{"compound": "RaSr2F6", "space_group": "I4/mmm", "method": "HLE16", "remark": "doubtful", "directionally averaged hole effective mass (harmonic mean) [m_0]": 4.384}